Calculated properties

RPBE on rescaled rev-vdW-DF2 geometries predicts that one N atom replacing one Si atom 5.1 Å under the Si-terminated (011) face of PtSi (c > a > b cell setting, N does not stay on the site when relaxed) (remark: the same calculation in rev-vdW-DF2 missed its lab check on pure metals; a whole plane shifted sideways, so it may depend on the slab's size) has a substitution energy (N taken from gaseous NH3 minus 3/2 H2, Si returned to solid Si) of 3.57 eV.